1. Mn6AlGa2B6 in C2/m: r²SCAN (remark: doubtful: it includes the strain energy of another functional's geometry) alloy formation enthalpy from the Cmmm parent compounds Mn2AlB2 and Mn2GaB2 16.55 meV atom⁻¹